scalar-relativistic CCSD(T) run on neutral F atom interacting with a neutral Au atom in vacuum, lowest state found, impact parameter b = 0, vs. Ecm (remark: not checked against measurements) finished: minimum approach distance at an energy of 1000 eV = 0.511 Å, minimum approach distance at an energy of 3000 eV = 0.3476 Å
LAK + Boltzmann transport with a constant mean free path run on beta-calcium metal, DFT-r2SCAN optimised crystal structure (remark: not checked against measurements; the lattice has imaginary phonons at 295 K in one or more functionals) finished: transverse orbital magnetoresistance ratio averaged over three axes for field times mean free path of 100 T nm = 2.8 %, transverse orbital magnetoresistance ratio averaged over three axes for field times mean free path of 1000 T nm = 49 %, three-axis-averaged longitudinal orbital magnetoresistance at Bλ = 100 T·nm = 2.4 %, three-axis-averaged longitudinal orbital magnetoresistance at Bλ = 1000 T·nm = 41 %